Q: What does optB88-vdW//rev-vdW-DF2 give for the (331) NiSi2 surface in Fm-3m, #225 (outer planes as cut: Ni/Si/Si/Ni at depths of 0.0/0.3/0.9/1.2 Å) (remark: not checked against measurements; in this method the crystal is unstable against its neighbouring phases)?
A: The surface formation energy (at mid-range chemical potentials) is 1.37 J m⁻².

Q: What does r²SCAN+rVV10 give for La-substituted polar orthorhombic ZrO2 with La on 12.5% of cation sites and 3.12% of the O sites vacant to compensate it (zero stress, single Zr28La4O62 SQS, single domain, axis 1 ∥ long axis, axis 3 ∥ P (fluorite reference)) (remark: the polar phase is strongly distorted; functionals disagree widely)?
A: The clamped-ion piezoelectric stress constant e33 is 0.42 C m⁻² and the internal-strain part of the piezoelectric stress constant e33 is -0.92 C m⁻².

Q: What does RPBE//rev-vdW-DF2 give for Co(EtCp) adsorbed on Si-terminated CoSi2(111) precovered with 16.1 Si per nm² (surface cell area 1.49 nm²) (remark: the same calculation in rev-vdW-DF2 missed its lab check on clean surfaces; the clean surface's cell may differ in width)?
A: The weakening of adsorption relative to the clean surface (positive if weaker) is 0.39 eV.

Task: estimate the DD-RSH-CAM result for Sn on the S site in molybdenite (MoS2) in P63/mmc, #194.
Answer: ε(0/-1) − E_v 0.65 eV, E_c − ε(0/-1) 0.82 eV, ε(-1/-2) − E_v 1.02 eV and E_c − ε(-1/-2) 0.45 eV

Task: estimate the transition-state theory on r²SCAN+rVV10 result for a single Ir adatom on Si(111), with one Cl on each top Si atom (remark: this method missed its lab check on barriers; it lies within the top layers, so is no ordinary adatom; the saddle lies beneath the surface; may depend on the cell and k-mesh).
Answer: jump rate per path along the easiest diffusion direction at 25 °C 640000 s⁻¹, jump rate per path along the easiest diffusion direction at 100 °C 1.3e+07 s⁻¹, jump rate per path along the easiest diffusion direction at 250 °C 4.1e+08 s⁻¹ and jump rate per path along the easiest diffusion direction at 400 °C 2.8e+09 s⁻¹

Task: estimate the r²SCAN+rVV10 result for wurtzite AlN with La on 33.3% of the cation sites ((0001) film at +2% biaxial strain, one quasi-random Al32La16N48 cell, single domain).
Answer: clamped-ion piezoelectric stress constant e33 -0.66 C m⁻², internal-strain part of the piezoelectric stress constant e33 1.99 C m⁻² and clamped-ion elastic constant C33 325 GPa

Task: estimate the HISS result for Ru on the Ga site in zinc blende GaP in F-43m, #216 (spin magnetic moments of 0 and 1 μB in charge states +1 and 0, respectively).
Answer: offset ΔQ of the potential energy curve minima for charge states +1 and 0 2.06 amu^½ Å and ΔR_max between charge states +1 and 0 0.15 Å

Task: estimate the HSE06 on r²SCAN+rVV10 geometries result for (Al, Ta) co-doped anatase TiO2 (4 Al_Ti + 4 Ta_Ti in 8 f.u.) (most stable ordering identified (P2/c), optimized at zero stress) (remark: not checked against measurements).
Answer: calculated energy band gap 5.57 eV